At the DFT (r2SCAN) level, Rh diffusion via vacancies in hexagonal MoC in P-6m2 (substituting for Mo, as a complex with a vacant Mo site) shows a QTAIM charge of Rh in the ground-state configuration of 0.36 e, a local magnetic moment on Rh in the most stable configuration of 0 μ_B, a relaxation volume Ω<sub>rel</sub> of the lowest-energy state of -2.9 Å³ and a nearest rhodium-carbon separation in the lowest-energy state of 2.21 Å. At the DFT (r2SCAN) level, an extra Rh atom in amorphous ZrO2 (charge +3, mean over cells' lowest sites) (remark: a learned potential made the glass) shows a Bader charge on the Rh atom of 1.33 e and a total magnetisation of 0.0 μ_B. At the DFT (r2SCAN) level, interstitial Rh in a-SiCN:H with 21 at.% H (q = +1 e, averaged over the simulation cells) (remark: the glass is a bond-switching model; the guest binds to a flaw of the glass in some cells) shows a Bader charge of Rh in the initial state of the migration of -0.10 e, a net magnetic moment (spin) before the hop of 1 μ_B, a d<sub>NN</sub>(Rh) in the initial state of migration of 1.79 Å and an E<sub>strain</sub>(IS) of the amorphous host, migration of 3.00 eV. At the DFT (r2SCAN) level, Rh_i in amorphous Hf<sub>2</sub>Si<sub>2</sub>O<sub>5</sub>N<sub>2</sub> (charge state q = +2, lowest-energy site per supercell, averaged over supercells) (remark: a learned potential made the glass) shows a Bader charge on the Rh atom of 0.89 e and a total magnetisation of 1 μ_B.